Calculated properties

Calculations on O3-NaRuO2 with PET-OMat-S+D3(BJ) (machine-learned potential) (remark: without LO-TO splitting) yield a highest optical phonon frequency at Γ of 491 cm^-1. Calculations on Ni2PO5 (I41/amd) with PBE+U yield a largest single-site spin moment (m_max) of 1.650 μ_B. Calculations on hexagonal lanthanum oxysulfide with PBE0 yield a calculated E_gap of 4.91 eV. Calculations on Ga2AlP2Sb (P3m1) with DFT-PBE yield a formation energy per atom of -0.33 eV per atom. Calculations on HfZrCN (Cm) with DFT-PBEsol yield an atomic volume of 12.1 Å3/atom. With DFT (LDA), we obtain for Pd2MnPt3Ni2 intermetallic (Cmmm) (fixed Fe2MnPt3Ni2 cell) a net magnetic moment μ of 0.56 Bohr magnetons per atom. With DFT-PBE, we obtain for zirconium silicate (ZrSiO4) (Imm2) (+3.6% [100]/[001] shear strain) a calculated direct gap Eg,dir of 4.864 eV. Calculations on Pb3Se2Te (P-3m1) ((0001) in-plane biaxial strain of -1.5%) with MACE-MPA-0 (machine-learned potential) yield an E_strain of 2.622 meV atom⁻¹ and a mean biaxial stress (tension positive) of -0.883 GPa. Calculations on tetragonal PbTiO3 (P4mm) (+2.4% biaxial strain in the (001) plane) with GW (G0W0@LDA) yield a calculated direct gap Eg,dir of 3.231 eV. With DFT-PBE, we obtain for thallium tin fluoride (Tl2SnF6) (P-3m1) an elastic constant C33 of 31.88 GPa, an elastic constant C44 of 5.08 GPa, a Poisson's ratio (Voigt–Reuss–Hill average) of 0.379, an aggregate compressional wave velocity VP of 2.251 km/s, a polycrystalline transverse sound velocity of 0.995 km/s and a θD^el of 127.0 K. With DFT-PBEsol, we obtain for Si2GeN4 (P21/m) (+1% [010] uniaxial strain) (remark: without LO-TO splitting) a highest optical phonon frequency at Γ of 1004 cm^-1. Calculations on MoN (P63/mmc) (+1.6% uniaxial strain along [11-20]) with SevenNet-0 (machine-learned potential) yield an E_strain of 1.879 meV atom⁻¹ and an axial stress under uniaxial loading (tensile positive) of 3.818 GPa. Calculations on Au5Cu3Sn8 (C2/m) (-1.5% biaxial strain in the (001) plane) with DFT-r2SCAN yield a calculated E_gap of 0.00 eV. Calculations on a sheet of GeSe (+1.5% uniaxial strain along a shortest lattice vector) with DFT-PBEsol yield an IP of 4.41 eV. With DFT-r2SCAN, we obtain for rhenium germanide (ReGe2) (I4/mmm) a density of states within about 0.2 eV of the Fermi energy of 0.498 states/eV per atom, an average Fermi velocity of 6.011 10⁵ m/s, a VRH shear modulus G of 96.04 GPa, a Young's modulus E in the Hill approximation of 245.9 GPa, an energy relative to the C2/m phase of 251.9 meV atom⁻¹ and a Poisson's ratio (Voigt–Reuss–Hill average) of 0.280. Calculations on GeZr2O6 (Immm) (on the lattice of HfZr2O6) with DFT (LDA) yield an average electron effective mass of 0.51 m_0.